## wurtzite GaN (P63mc), P on N's site next to interstitial Be, charge +2, atom: P with 4 Ga at 2.20 to 2.23 Å, part of the defect
PBEsol ΔSCF on r2SCAN geometries results
remark: such values missed their lab check, which had only other elements
P 2p XPS chemical shift vs. P on the Ga site (q = +2): -4.91 eV

## zinc blende InP (F-43m), vacancy-tin pair (V(In)–Sn(In)), charge -2, atom: P with 3 In at 2.52 to 2.53 Å, 2.2 Å from the defect
HSE06 ΔSCF on r2SCAN geometries results
remark: such values missed their lab check, which had only other elements; one k-point can split like atoms by about 0.3 eV
ΔE_B(P 2p) relative to the perfect crystal: -1.08 eV

## zinc blende GaP (F-43m), oxygen-magnesium pair (O(P)–Mg(Ga)), charge 0, atom: P with 3 Ga at 2.32 to 2.35 Å and 1 Mg at 2.52 Å, 2.5 Å from the defect
r2SCAN ΔSCF results
remark: such values missed their lab check, which had only other elements; one k-point can split like atoms by about 0.3 eV
ΔE_B(P 2p) relative to the perfect crystal: -0.55 eV
P 2p initial-state CLS vs. defect-free bulk: -0.62 eV
ΔE_B(P 2p) due to final-state effects (vs. the pristine host): 0.07 eV

## zircon-type HfSiO4, vacancy-phosphorus pair (V(O)–P(Si)), charge -1, atom: P with 2 O at 1.65 Å and 1 Si at 2.36 Å, part of the defect
HSE06 ΔSCF on r2SCAN geometries results
remark: such values missed their lab check, which had only other elements
P 2p XPS chemical shift vs. P on the Si site (q = +1): -4.57 eV

## diamond-cubic Ge, antimony-phosphorus pair (Sb(Ge)–P(Ge)), at the measured lattice, charge 0, atom: P with 3 Ge at 2.34 to 2.35 Å, part of the defect
PBEsol ΔSCF on r2SCAN geometries results
remark: such values missed their lab check, which had only other elements; one k-point can split like atoms by about 0.3 eV; less sure, as charge may have moved towards the hole
P 2p XPS chemical shift vs. P on the Ge site (q = +1): -1.26 eV

## 2H-WSe2 (P63/mmc), Mo on W's site next to P on Se's site, 2H polytype, at the measured lattice, charge -1, atom: P with 2 W at 2.43 Å and 1 Mo at 2.44 Å, part of the defect
r2SCAN ΔSCF results
remark: such values missed their lab check, which had only other elements
P 2p XPS chemical shift vs. P on the Se site (q = -1): 0.01 eV
initial-state P 2p binding-energy shift with respect to the P_Se defect with charge -1: 0.05 eV
final-state contribution to the P 2p core-level shift relative to P on the Se site in charge state -1: -0.04 eV